Simulation summary

* Np₂LaTl₃S₆ [C2/m, no. 12]: r²SCAN+rVV10 magnetic moment 0.00 μB per atom
* Ti8In2Sb [C2/m]: r2SCAN magnetic moment 0.00 μB per atom
* Gd5Lu3O12 [I212121]: r2SCAN magnetic moment 0.35 μB per atom
* CoLaSb [Cmcm, no. 63]: r2SCAN magnetic moment 0.00 μB per atom